| compound | case | functional | remark | result |
|---|---|---|---|---|
| Pca2_1 Hf₀.₅Zr₀.₅O₂ (111) slab in vacuum (3 cation layers) | c-axis polarization, plane-by-plane Hf/Zr alternation, top and bottom each with 4 × (2 F in place of one O) per 45 Å² cell | HSE06 on r2SCAN+rVV10 geometries | not checked against measurements; it may have no barrier to the lower form; only metastable | vacuum level offset ΔE_vac (positive polar face minus negative polar face) 0.17 eV; change in ionization potential relative to the bare film (from the bulk VBM, averaged over both surfaces) 1.86 eV |
| Pca2_1 ZrO₂ (011) slab in vacuum (7 cation layers) | bulk polarization along c, pristine surfaces | r2SCAN+rVV10 | not checked against measurements; it may have no barrier to the lower form; only metastable | vacuum level offset ΔE_vac (positive polar face minus negative polar face) -1.62 eV |
| Pca2_1 HfO₂ (011) slab in vacuum (8 cation layers) | polar c axis, 1 O adsorbed as peroxide per 37 Å² cell on each surface | PBEsol on r2SCAN+rVV10 geometries | not checked against measurements; it may have no barrier to the lower form; only metastable | vacuum level offset ΔE_vac (positive polar face minus negative polar face) -1.07 eV |